First-principles data

Within transition-state theory on HSE06-D3(BJ)//r²SCAN+rVV10, tetrakis(dimethylamido)hafnium adsorbed on a full inhibitor layer of trimethoxy(propyl)silane (bound by Si(nPr)(OMe)3 + H* → SiC5H13O2* + CH4O; 2.8 per nm²), less one molecule per cell, on amorphous SiO2 with 4.1 OH per nm² (1.45 nm² cell) (remark: not checked against measurements; one patch of a glass that a learned potential made; the slab has a lower form; with estimated vibrations) is found to have an Arrhenius activation energy E_a,des for desorption of the intact molecule, T = 250 °C of 0.76 eV, a log10 of the rate coefficient for molecular desorption in s⁻¹ at 150 °C of 10.0, a log10 of the rate coefficient for molecular desorption in s⁻¹ at 250 °C of 11.8 and a log10 of the rate coefficient for molecular desorption in s⁻¹ at 350 °C of 12.9. MoCl5 adsorbed on a full inhibitor layer of benzenethiol (bound by PhSH → C6H5* + S* + ½ H2; 2.0 per nm²) on bare W(110) (1.48 nm² cell) was studied in transition-state theory on optB88-vdW//r²SCAN+rVV10 (remark: not checked against measurements; the inhibitors move aside, over an unknown barrier; with estimated vibrations), where its Arrhenius activation energy E_a,des for desorption of the intact molecule, T = 400 °C equals 1.72 eV, its log10 of the rate coefficient for molecular desorption in s⁻¹ at 250 °C equals 2.1, its log10 of the rate coefficient for molecular desorption in s⁻¹ at 400 °C equals 5.8 and its log10 of the rate coefficient for molecular desorption in s⁻¹ at 550 °C equals 8.1. MoCl5 adsorbed on a full inhibitor layer of aniline (bound by aniline → C6H6N* + ½ H2; 1.9 per nm²), less one molecule per cell, on clean Ru(0001) surface (1.57 nm² periodic slab model) was studied in transition-state theory on rev-vdW-DF2//r²SCAN+rVV10 (remark: not checked against measurements; with estimated vibrations), where its Arrhenius activation energy E_a,des for desorption of the intact molecule, T = 400 °C equals 5.37 eV, its log10 of the rate coefficient for molecular desorption in s⁻¹ at 250 °C equals -33.1, its log10 of the rate coefficient for molecular desorption in s⁻¹ at 400 °C equals -21.6 and its log10 of the rate coefficient for molecular desorption in s⁻¹ at 550 °C equals -14.3. Within transition-state theory on optB88-vdW//r²SCAN+rVV10, tris(acetylacetonato)ruthenium adsorbed on β-Si3N4(0001) with surface group densities of 6.0 nm⁻² (OH) and 6.0 nm⁻² (NH) (1.50 nm² periodic slab model) (remark: not checked against measurements; a lower, reacted state exists; the slab has a lower form) is found to have an Arrhenius activation energy E_a,des for desorption of the intact molecule, T = 250 °C of 1.07 eV, a log10 of the rate coefficient for molecular desorption in s⁻¹ at 150 °C of 7.1, a log10 of the rate coefficient for molecular desorption in s⁻¹ at 250 °C of 9.6, a log10 of the rate coefficient for molecular desorption in s⁻¹ at 350 °C of 11.2 and a log10 of the rate coefficient for molecular desorption in s⁻¹ at 450 °C of 12.4.